DFT results

[DFT-LDA] NaKCsSb (P-3m1, no. 164), uniaxially strained by -4.5% along [11-20], zero transverse strain: energy relative to the unstrained cell = 8.701 meV/atom, uniaxial stress, positive in tension = -1.725 GPa
[GGA-PBEsol] strontium dialuminate (SrAl4O7) (C2/c, no. 15), (001) plane strained biaxially by +2%, remaining dimensions unchanged: energy relative to the unstrained cell = 7.821 meV/atom, mean in-plane stress, positive in tension = 4.566 GPa
[DFT-LDA] ordered Ga0.2Al0.8P0.4As0.6 (I-4m2, no. 119), +0.75% [110] uniaxial strain: energy relative to the unstrained cell = 0.317 meV/atom, uniaxial stress, positive in tension = 0.641 GPa
[N12] Cd2MgO3 (P-3m1, no. 164), (0001)-plane biaxial strain: -0.75%: energy relative to the unstrained cell = 1.142 meV/atom, mean in-plane stress, positive in tension = -1.833 GPa
[GGA-PBEsol] FrGaO2 (I-42d), -3.6% biaxial strain in the (001) plane, other dimensions held: energy relative to the unstrained cell = 28.70 meV/atom, mean in-plane stress, positive in tension = -7.747 GPa
[r²SCAN] ordered Cd0.25Zn0.75S (Amm2, no. 38), (001)-plane biaxial strain: +0.8%: energy relative to the unstrained cell = 0.651 meV/atom, mean in-plane stress, positive in tension = 0.616 GPa
[r²SCAN] ordered Sc0.5In0.25Al0.25N (Cmmm, no. 65), (100)-plane biaxial strain: -1%: energy relative to the unstrained cell = 3.567 meV/atom, mean in-plane stress, positive in tension = -4.979 GPa
[PBEsol+D3] CdI2-type silicon disulfide (P-3m1, no. 164), +2.25% [11-20] uniaxial strain: energy relative to the unstrained cell = 4.887 meV/atom, uniaxial stress, positive in tension = 4.131 GPa
[PET-OMat-S (machine-learned potential)] ordered Mg0.5Zn0.5O (P3m1, no. 156), (0001)-plane biaxial strain: +1%: energy relative to the unstrained cell = 1.502 meV/atom, mean in-plane stress, positive in tension = 1.925 GPa
[WC] Al2SbAs (P4/mmm), +2.4% uniaxial strain along [110] (remark: doubtful): energy relative to the unstrained cell = 4.582 meV/atom
[r²SCAN] AgCs5Cl4 (I4/mmm, no. 139), -1.6% [001] uniaxial strain: energy relative to the unstrained cell = 1.080 meV/atom, uniaxial stress, positive in tension = -0.499 GPa
[r²SCAN+D3(BJ)] copper(I) dicyanamide (CuC2N3) (Cmcm, no. 63), (001)-plane biaxial strain: -2%: energy relative to the unstrained cell = 1.151 meV/atom, mean in-plane stress, positive in tension = -0.764 GPa
[TPSS] ordered TiPtGe0.5Si0.5 (P-4m2, no. 115), (001)-plane biaxial strain: -2.4%: energy relative to the unstrained cell = 13.62 meV/atom, mean in-plane stress, positive in tension = -4.421 GPa
[rev-vdW-DF2] TeSe2 (R-3m, no. 166), (0001)-plane biaxial strain: +2%: energy relative to the unstrained cell = 5.364 meV/atom, mean in-plane stress, positive in tension = 1.515 GPa
[PET-OMAD-S+D3(BJ) (machine-learned potential)] ordered In0.2Ga0.8P0.2As0.8 (R3m, no. 160), (0001)-plane biaxial strain: +0.75%: energy relative to the unstrained cell = 1.045 meV/atom, mean in-plane stress, positive in tension = 1.013 GPa
[SevenNet-l3i5 (machine-learned potential)] ordered Mg0.5Zn0.25Cd0.25Te (Pm, no. 6), (001)-plane biaxial strain: +1.2%: energy relative to the unstrained cell = 1.598 meV/atom, mean in-plane stress, positive in tension = 0.628 GPa